Calculated properties

Within HSE06@PBE, lutetium niobate (LuNbO₄) (P4̄m2, #115) is found to have a computed band gap of 3.9 eV.
Within AM05, wurtzite magnesium selenide (biaxial ε_∥ = +3%, (112̄0) plane) is found to have a computed smallest direct gap of 2.395 eV. Experimentally, unstrained MgSe (zinc blende, F-43m) has a band gap of 4.05 eV (300 K).